Computed values

Q: What does r2SCANh give for CrMgF$_5$ [C2/c] (FM configuration)?
A: The highest spin magnetic moment among all atomic sites is 2.854 μ_B.

Q: What does RS-DDH give for FeNaF$_6$ [R-3]?
A: The highest spin magnetic moment among all atomic sites is 2.803 μ_B.

Q: What does PBE+U give for GaMn$_3$Ni$_2$O$_8$ [P2/c]?
A: The highest spin magnetic moment among all atomic sites is 3.880 μ_B.

Task: estimate the LDA result for MoMnAs$_2$ [Pmn2$_1$] (AFM ↑↓↑↓).
Answer: highest spin magnetic moment among all atomic sites 1.854 μ_B and E − E(FM start) 126.9 meV per Mn atom

Task: estimate the HSE06+D3(BJ) result for C12H16Cl2CuN4O8 [P-1].
Answer: highest spin magnetic moment among all atomic sites 0.708 μ_B

Q: What does HSE06 give for HfVS$_4$ [I-4] (opposite spins on successive (101) layers)?
A: The highest spin magnetic moment among all atomic sites is 1.028 μ_B.

Task: estimate the HSE06 result for BaCaMnCoO5 [I4/mmm] (+2% uniaxial strain along [001], other dimensions held).
Answer: highest spin magnetic moment among all atomic sites 3.526 μ_B

Q: What does PBEsol+SOC give for TaTiVO$_6$ [P4$_2$nm]?
A: The highest spin magnetic moment among all atomic sites is 1.652 μ_B and the maximum absolute local orbital moment is 0.048 μ_B.

Q: What does PBEsol+SOC give for Mn2HfMoO8 [Cmmm]?
A: The highest spin magnetic moment among all atomic sites is 2.552 μ_B and the maximum absolute local orbital moment is 0.026 μ_B.

Task: estimate the WC result for HgAgCr$_4$Se$_8$ [F-43m] (tetrahedral spin order).
Answer: highest spin magnetic moment among all atomic sites 3.008 μ_B and total energy with respect to the solution started from parallel spins 93.84 meV per Cr atom

Q: What does r2SCAN give for CuGeF$_4$ [C2/c] (external pressure of 9 GPa)?
A: The highest spin magnetic moment among all atomic sites is 0.753 μ_B.

Q: What does PBEsol+SOC give for Cu$_2$USr$_2$S$_5$ [C2/m]?
A: The highest spin magnetic moment among all atomic sites is 1.612 μ_B and the maximum absolute local orbital moment is 1.963 μ_B.

Q: What does PBEsol give for europium hydride chloride [P4/nmm] (+0.5% [110] uniaxial strain)?
A: The highest spin magnetic moment among all atomic sites is 6.636 μ_B, the energy relative to the unstrained structure is 0.078 meV per atom and the uniaxial stress (tension positive) is 0.421 GPa.

Q: What does r2SCAN give for Ti$_2$MnSe$_4$ [C2/m] (uud spin arrangement)?
A: The highest spin magnetic moment among all atomic sites is 3.901 μ_B and the E − E(FM start) is 75.56 meV per Mn atom.

In the lab, FeF3 (pyrochlore, Fd-3m) shows an ordered moment of 3.32 μB (for Fe, neutron diffraction).
Q: What does r2SCAN give for cubic iron(III) fluoride [Pm-3m] (90° spin spiral)?
A: The highest spin magnetic moment among all atomic sites is 4.068 μ_B and the relative energy ΔE (FM start = 0) is -41.11 meV per Fe atom.

Q: What does HSE06 give for Gd6UO12 [R-3]?
A: The highest spin magnetic moment among all atomic sites is 6.841 μ_B.

Task: estimate the PBEsol+U result for CrCoLa$_2$O$_6$ [R-3].
Answer: highest spin magnetic moment among all atomic sites 2.525 μ_B

Task: estimate the r2SCAN+D3(BJ) result for C$_6$H$_8$Cl$_6$Cu$_2$N$_4$ [P-1] (remark: not the ground state).
Answer: highest spin magnetic moment among all atomic sites 0.579 μ_B

Task: estimate the HSE06 result for MnMoBr$_5$ [C2/c].
Answer: highest spin magnetic moment among all atomic sites 4.503 μ_B

Task: estimate the PBEsol result for NiPtCo$_4$Fe$_4$ [Amm2].
Answer: highest spin magnetic moment among all atomic sites 2.637 μ_B

Q: What does PBEsol give for CuVTe$_2$ [P2$_1$/m] (FM configuration)?
A: The highest spin magnetic moment among all atomic sites is 1.877 μ_B, the electronic DOS in a window of about ±0.4 eV centered on the Fermi energy is 0.461 states/eV per atom and the spin polarization near E$_F$ is 36.41 %.

Q: What does PBEsol give for Ag2MnSeO6 [R3] (spins 120° spiral)?
A: The highest spin magnetic moment among all atomic sites is 2.586 μ_B and the E − E(FM start) is 1.751 meV per Mn atom.

Task: estimate the PBEsol result for MnZnAsO [P4/nmm] (90° spin spiral).
Answer: highest spin magnetic moment among all atomic sites 3.731 μ_B and E − E(FM start) 4.078 meV per Mn atom

Task: estimate the PBE0 result for BaNiSe2O8 [R-3].
Answer: highest spin magnetic moment among all atomic sites 1.754 μ_B